DFT results

Formula & System & Method & Remark & Result \\
\hline
the gas-phase abstraction Rh(MeCp)(chd) + Br → Rh(cyclo[C(CH2)CHCHCHCH])(chd) + HBr & chd: 1,3-cyclohexadiene & ωB97M-V//ωB97X-D3(BJ) & this method missed its lab check on activation energies; the saddle lies below the separated products & doublet TS enthalpy relative to isolated reactants (T = 298 K) 3.7 kJ/mol \\
homogeneous gas-phase silylation step GeCl4 + Si2Cl6 → GeCl3SiCl3 + SiCl4 & - & ωB97M-V//ωB97X-D3(BJ) & not checked against measurements & singlet TS enthalpy relative to isolated reactants (T = 298 K) 297.9 kJ/mol \\
the gas-phase abstraction WH2Cp2 + Br → WHCp2 + HBr & - & r2SCAN-D4//ωB97X-D3(BJ) & the same calculation in ωB97M-V missed its lab check on activation energies; the saddle lies below the separated products; strong spin-orbit coupling is left out & doublet TS enthalpy relative to isolated reactants (T = 298 K) -110.7 kJ/mol \\
reaction of Ti(CH3)(NH2)Cl2 with NH3 to form Ti(CH3)(NH2)2Cl and HCl in the gas phase & - & r2SCAN-D4//ωB97X-D3(BJ) & the same calculation in ωB97M-V missed its lab check on activation energies; the saddle lies below the separated products & singlet TS enthalpy relative to isolated reactants (T = 298 K) 50.6 kJ/mol \\
the gas-phase silylation CuI + SiHCl3 → Cu(SiCl3) + HI & - & ωB97M-V//ωB97X-D3(BJ) & not checked against measurements; the saddle lies below the separated products & singlet TS enthalpy relative to isolated reactants (T = 298 K) 87.0 kJ/mol \\
the gas-phase reaction MoH2Cp2 + SiH(OSiH3)3 → MoH(Si(OSiH3)3)Cp2 + H2 & second reactant: a molecular model of a hydride; surface modeled: silica & ωB97M-V//ωB97X-D3(BJ) & not checked against measurements & singlet TS enthalpy relative to isolated reactants (T = 298 K) 172.7 kJ/mol \\
the gas-phase protolysis AlH(CH3)2 + CH3SH → AlH(CH3S)(CH3) + CH4 & - & r2SCAN-D4//ωB97X-D3(BJ) & the same calculation in ωB97M-V missed its lab check on activation energies & singlet TS enthalpy relative to isolated reactants (T = 298 K) -12.5 kJ/mol \\
reaction of GeH4 with CH3C(O)OH to form GeH3OC(CH3)(O) and H2 in the gas phase & - & r2SCAN-D4//ωB97X-D3(BJ) & the same calculation in ωB97M-V missed its lab check on activation energies & singlet TS enthalpy relative to isolated reactants (T = 298 K) 127.0 kJ/mol \\
gas-phase ligand exchange NbH3Cp2 + SiH2Cl2 → NbH2Cp2Cl + SiH3Cl & - & PBE0-D3(BJ)//ωB97X-D3(BJ) & not checked against measurements; part of the path wasn't followed, so the barrier may be higher & singlet TS enthalpy relative to isolated reactants (T = 298 K) 88.2 kJ/mol \\
gas-phase protolysis Ru(acac)2(CO)2 + H2O2 → Ru(acac)(OOH)(CO)2 + Hacac & Hacac: acetylacetone (enol), acac: acetylacetonate & ωB97M-V//ωB97X-D3(BJ) & this method missed its lab check on activation energies; the saddle lies below the separated products; part of the path wasn't followed, so the barrier may be higher & singlet TS enthalpy relative to isolated reactants (T = 298 K) 23.4 kJ/mol \\
insertion channel of the gas-phase SiCl2 + Si(CH3)4 reaction leading to CH3Si(CH3)2SiCl2CH3 & - & PW6B95-D3(BJ)//ωB97X-D3(BJ) & the same calculation in ωB97M-V missed its lab check on activation energies & singlet TS enthalpy relative to isolated reactants (T = 298 K) 96.2 kJ/mol \\
gas-phase CpH elimination InCp + N2H4 → In(NH2NH) + HCp & - & r2SCAN-D4//ωB97X-D3(BJ) & the same calculation in ωB97M-V missed its lab check on activation energies; the saddle lies below the separated products & singlet TS enthalpy relative to isolated reactants (T = 298 K) 82.9 kJ/mol \\